HSE06 (partly with r²SCAN force constants) + T-matrix run on 4H-silicon carbide [P63mc, No. 186], point defect Ga_C, 4H structure, defect on C_h with net charge +1 and 2 unpaired electrons (remark: not checked against measurements; the defect's scattering is probably a little low; a charged defect's resonance can depend on the cell's size; leaves out scattering by the defect's spin or reorientation; from a small supercell, whose images affect the defect strongly) finished: lowest phonon scattering resonance frequency (sharp or broad) from phase-shift analysis = 4.1 THz